## InB$_4$N$_5$ in No. 160
PET-MAD-S 1.6 (machine-learned potential) results
formation energy: -0.59 eV per atom

## Cs$_2$NaGaCl$_6$ in No. 123
PBEsol results
formation energy: -1.63 eV per atom

## Nb5Al2C3 in R-3m
PBEsol results
formation energy: -0.63 eV per atom

## GeSi$_4$C$_4$Sn in No. 160
rev-vdW-DF2 results
formation energy: -0.07 eV per atom

## WNbSi$_4$ in No. 67
r2SCAN results
formation energy: -0.37 eV per atom

## Ru$_4$Ge$_3$Pb in No. 146
PBE results
remark: doubtful: it includes the strain energy of another functional's geometry
formation energy: 0.03 eV per atom

## MgCdZnSe$_3$ in No. 156
r2SCAN results
formation energy: -1.00 eV per atom

## Pb$_2$SbTaO$_6$ in No. 38
PBEsol results
formation energy: -1.74 eV per atom